Computed values

## ScVO4 in P2/c
DFT (r2SCAN) results
mean Bader charge (Sc): 2.15 e
mean Bader charge (V): 2.35 e
mean Bader charge (O): -1.13 e

## Sr2Au9Al3 in No. 15
DFT (r2SCAN) results
mean Bader charge (Sr): 1.44 e
mean Bader charge (Au): -0.93 e
mean Bader charge (Al): 1.84 e

## FrYbCoSe3 in No. 63
r2SCAN+rVV10 results
mean Bader charge (Fr): 0.81 e
mean Bader charge (Yb): 1.72 e
mean Bader charge (Co): 0.72 e
mean Bader charge (Se): -1.08 e

## Sc3AgO in Pm-3m
DFT (r2SCAN) results
mean Bader charge (Sc): 1.43 e
mean Bader charge (Ag): -2.69 e
mean Bader charge (O): -1.59 e

## Ca3AgGa3Sn2 in No. 189
DFT (r2SCAN) results
mean Bader charge (Ca): 1.35 e
mean Bader charge (Ag): -0.77 e
mean Bader charge (Ga): -0.27 e
mean Bader charge (Sn): -1.24 e

## YMg3Cu8 in No. 160
DFT (r2SCAN) results
mean Bader charge (Y): 1.55 e
mean Bader charge (Mg): 1.54 e
mean Bader charge (Cu): -0.77 e

## TiVCo in No. 63
DFT (r2SCAN) results
mean Bader charge (Ti): 1.21 e
mean Bader charge (V): 0.16 e
mean Bader charge (Co): -1.37 e

## TaV4B6 in No. 65
DFT (r2SCAN) results
mean Bader charge (Ta): 1.57 e
mean Bader charge (V): 1.10 e
mean Bader charge (B): -1.00 e

## SrMg2Au4 in I4/mmm
DFT (r2SCAN) results
mean Bader charge (Sr): 1.45 e
mean Bader charge (Mg): 1.57 e
mean Bader charge (Au): -1.15 e

## LaSc5In6 in No. 71
DFT (r2SCAN) results
mean Bader charge (La): 1.01 e
mean Bader charge (Sc): 1.34 e
mean Bader charge (In): -1.28 e

## Mn3FeSi4 in No. 146
DFT (r2SCAN) results
mean Bader charge (Mn): 0.18 e
mean Bader charge (Fe): -0.18 e
mean Bader charge (Si): -0.09 e

## ScZr4 in No. 74
DFT (r2SCAN) results
mean Bader charge (Sc): 1.26 e
mean Bader charge (Zr): -0.32 e